Calculated properties

Crystal	Case	Method	Remark	⁷³Ge isotropic HF parameter a [MHz]	Anisotropic ⁷³Ge hyperfine coupling constant b (A∥ = a + 2b) [MHz]
diamond-cubic germanium	(V_Ge + Fᵢ) complex, at the measured lattice, charge -1, spin 1, about Cs symmetry, nucleus: Ge with 4 Ge at 2.45 to 2.53 Å, 4.39 Å from the atom with the most spin, mean of 2 alike	r2SCAN on HSE06 geometries	the ground state is unsure; probably depends on the cell's size; the isotropic part lacks core polarization	-16.2	-1.26